Simulation summary

[r2SCAN meta-GGA] CaN6Zr5(010) surface (space group #12), film 14.6 angstroms in thickness: mean distance to the nearest neighbour = 2.224 Å, distance between the film's outermost nuclei = 12.96 Å, shortest distance between two atoms = 2.114 Å
[r2SCAN meta-GGA] Ag6Sn5 (space group #12): density of states within about 0.4 eV of the Fermi level = 0.341 states/eV per atom
[BEEF-vdW] FeSeO4 (space group Pmn21), (100) surface, 11.9 Å film (remark: not the ground state; doubtful: it includes the strain energy of another functional's geometry): surface energy = 0.48 J/m²
[HSE06 hybrid DFT] Au3Sc(001) surface (space group #59), film 5.0 angstroms in thickness: work function = 4.40 eV
[HSE06+D3(BJ)] PtSe4V (space group #12), 2D form, thickness 1 layer (remark: doubtful: this k-mesh is coarse for a metal): electron affinity = 4.56 eV
[HSE06 hybrid DFT] AlCa6Mg5(001) surface (space group #71), film 8.2 angstroms in thickness (remark: doubtful: it includes the strain energy of another functional's geometry): surface energy = 0.62 J/m²
[vdW-DF3-opt2] As2CaSrZn(010) surface (space group #36), film 8.2 angstroms in thickness: calculated band gap = 0.33 eV
[HSE06 hybrid DFT] Mo8Ru (space group I4/mmm) (remark: doubtful: it includes the strain energy of another functional's geometry): formation energy = 0.08 eV per atom
[PET-OMat-S (machine-learned potential)] BaPd6Si4 (space group #187), point defect In(Si) (8-fold site), substitution level 1/12: substitution energy = 0.39 eV
[r2SCAN+SOC] GeRu2Si(110) surface (space group #225), film 6.3 angstroms in thickness: surface energy = 1.51 J/m²
[r2SCAN+SOC] AuCa2Cu3Ge4 (space group #115), point defect Au(Ge)^0 (site 1 of 3), 30-atom simulation cell: density of states within about 0.4 eV of the Fermi level = 0.370 states/eV per atom
[r2SCAN meta-GGA] BeNaP(11-20) surface (space group #194), film 7.3 angstroms in thickness: surface energy = 1.01 J/m²